Simulation summary

crystal & symmetry & system & theory & remark & result \\
\hline
CdZnSb4 & P21/c & - & r2SCAN+rVV10 & - & lattice thermal conductivity in its best direction at 300 K by the Boltzmann equation in r2SCAN 5.07 W/(m K) \\
O$_{20}$SbV$_7$ & P1, triclinic & - & r2SCAN+rVV10 & - & energy of formation -2.35 eV per atom \\
lithium metathiogermanate & Imm2, orthorhombic & bands: hse06, direction: fastest, kelvin: 300, field: 100, length: 50, deformation: 0.5 & ensemble Monte Carlo (on r2SCAN's valleys corrected by HSE06, with an input set by hand) & with an input chosen by hand, with couplings borrowed from higher states & drift velocity of electrons at 100 kV/cm 1.24 10⁷ cm/s; mean energy of electrons at 100 kV/cm 0.059 eV; mean velocity of electrons over their first 50 nm at 100 kV/cm 1.18 10⁷ cm/s; electron mobility along the field by Monte Carlo 190 cm²/(V s) \\
B$_2$Be$_2$O$_5$ & Imm2, orthorhombic & - & r2SCAN & - & shear modulus 152 GPa; Young's modulus 361 GPa \\
TiMo7 & P4/mmm & - & r2SCAN & - & energy of formation -0.09 eV per atom \\
Co$_4$Cr$_2$O$_9$ & Pbcn, orthorhombic & - & HSE06 & - & calculated band gap 2.99 eV \\
F$_3$Mo$_4$S$_{14}$Sr$_3$V$_3$ & P$\bar{6}$, hexagonal & - & HSE06 & - & calculated band gap 1.56 eV \\
BaCaMgWN4 & Pca21 & - & r2SCAN & - & volume 16.0 Å³ per atom \\
ClGaHf$_3$InN$_3$Se & P$\bar{3}$, trigonal & wavelength: 633, thickness: 10 & r2SCAN+rVV10, from the optical spectrum & - & plasma energy of the free electrons 3.80 eV \\
LuMg$_6$NaS$_8$ & R3m, rhombohedral & - & r2SCAN & - & lattice thermal conductivity in its best direction at 300 K by the Boltzmann equation in r2SCAN 11.01 W/(m K) \\
MgN$_4$TaTi$_2$ & P4/mmm, tetragonal & - & r2SCAN & - & energy of formation -1.59 eV per atom \\
zirconium nitride fluoride & P2$_1$/c, monoclinic & - & r2SCAN & - & net moment 0.00 μB per atom \\